Simulation summary

Task: estimate the rVV10 result for a 2D form of CrOCl in Pmmn (1 ML).
Answer: hole effective mass (harmonic mean over directions) 0.739 mₑ and max. atomic spin moment ms 2.400 Bohr magnetons

Q: What does PET-OMat-S (machine-learned potential) give for CoNi2Al3 in P-3m1?
A: The average volume per atom is 11.9 Å3/atom.

Q: What does RPBE give for a CoAg(11-20) slab in P-6m2 (d_slab = 8.1 Å)?
A: The net magnetization is 0.93 μ_B/atom.

Task: estimate the PBE result for YScAl2N4 in Pmm2.
Answer: average volume per atom 10.9 Å3/atom

Q: What does TPSS give for In substituting for Si (site 5 of 5) in SiSn in Cm (1 in 15) (remark: doubtful: it includes the strain energy of another functional's geometry)?
A: The substitutional energy is 0.34 eV.

Q: What does PBE give for Mn incorporated on the Sc sublattice in BaSc4Si3 in P4/mmm (doped with 6.25% manganese)?
A: The cell parameter a is 4.580 Å, the c-axis lattice parameter is 8.983 Å, the ⟨d⟩ from the doped site to its 9 NNs is 2.964 Å and the ΔV_atom/V_atom is -1.214 %.

Q: What does PBEsol give for the (11-20) surface of wurtzite HgS in P63mc (6.2 Å film) (remark: doubtful: the cells may differ in a second way, such as a distortion that only some of them made, so their differences needn't come from the stated change)?
A: The computed bandgap energy is 2.08 eV.
Experimentally, bulk HgS (α (trigonal)) has a band gap of 2.0 eV.

Task: estimate the PBE+D3(BJ) result for As incorporated on the S sublattice (next to 3 Cr) in WCrS2Se2 in P3m1 ((0001)-oriented, in-plane biaxial strain of -2%, 1 of 8 sites doped).
Answer: substitutional energy 1.57 eV